Simulation summary

- a-SiO2 terminated by OH at an areal density of 4.1 nm⁻², band of the rock of CH3 bonded to Si (the highest in wavenumber of 3 such; 3 modes per cell) at the reacting site after the step O-H* + SiMe3Cl → O-SiMe3* + HCl, 1.5 nm² surface cell: r2SCAN+rVV10 (remark: not checked against measurements; one small patch, and a learned potential made the glass; the product may have lower forms) IR intensity per cell with the field normal to the surface 63 km/mol
- Si(100)-(2×1), with one H on each dimer atom, band of the symmetric C-H stretch of CH3 bonded to C (one mode per cell) at the reacting site after the step Si-H* + Hf(NEtMe)4 → Si-NEtMe* + HfH(NEtMe)3, 1.2 nm² cell: rev-vdW-DF2 (remark: not checked against measurements; the product may have lower forms) IR intensity per cell with the field normal to the surface 1.0 km/mol
- NH2/NH-terminated β-Si3N4(0001) (6.0 NH2 nm⁻², 6.0 NH nm⁻²), band of the wag of NH2 bonded to two Si (one mode per cell) at the reacting site before the step N-MoCl4* + NH3 → N-MoCl3(NH2)* + HCl (earlier: MoCl5 binds at N-H and loses Cl as HCl; one surface proton had also moved), 1.5 nm² surface cell: r2SCAN+rVV10 (remark: not checked against measurements) IR intensity per cell with the field normal to the surface 11 km/mol
- hydroxylated α-Al2O3(0001) with a bridging OH density of 15.3 nm⁻², band of the bend of OH bonded to two Al (the 3rd highest in wavenumber of 3 such; one mode per cell) at the reacting site after the step O-H* + MoF6 → O-MoF5* + HF, 1.4 nm² surface cell: PBEsol (remark: not checked against measurements; the product may have lower forms) IR intensity per cell with the field normal to the surface 9.4 km/mol
- hydroxylated m-HfO2(-111) with 2.3 terminal and 2.3 bridging OH groups per nm², band of the antisymmetric Hf-O stretch of O bonded to three Hf (mixed with the skeletal bend at Hf bonded to Cl and six O; one mode per cell) at the reacting site before the step O-HfCl3* + H2O → O-HfCl2(OH)* + HCl (earlier: HfCl4 binds at O-H and loses Cl as HCl), 1.3 nm² surface cell: r2SCAN+rVV10 (remark: not checked against measurements) IR intensity per cell with the field normal to the surface 85 km/mol
- dimerized Ge(100)-(2×1) slab with one Ge–OH and one Ge–H bond per dimer (all Ge–OH on the same side of the row), band of the N-C stretch of CH3 bonded to N (mixed with the C-C stretch of CH3 bonded to C; skeletal bend at Hf bonded to three N and O; the lower in wavenumber of 2 such; one mode per cell) at the reacting site after the step O-H* + Hf(NEtMe)4 → O-Hf(NEtMe)3* + HNEtMe, 1.3 nm² surface cell: PBEsol (remark: not checked against measurements; the product may have lower forms; rough, from few k-points) integrated IR absorption intensity per cell, summed over both in-plane polarisations 59 km/mol